DFT results

Crystal, Symmetry, Functional, Result
AcFeN₂, P3₁21, r²SCAN, effective hole mass parallel to the ab plane 7.7 m0; effective hole mass along the crystallographic c axis 3.9 m0
C₁₀H₁₄AgNO₆S, P2₁, r2SCAN+rVV10, nearest-neighbour Ag–O distance 2.23 Å